First-principles data

HfTeSe, nanosheet | PBE (remark: doubtful: the cell and its end members may not have kept one structure) | alloy formation energy referenced to the corresponding HfSe2 and HfTe2 sheets: 7.973 meV atom⁻¹